Calculated properties

monoclinic Pd$_{3}$Te$_{4}$ (C2/m) by HSE06 with spin-orbit coupling → narrowing of HSE06's band gap by spin-orbit coupling 0.00 eV, band gap by HSE06 without spin-orbit coupling 0.00 eV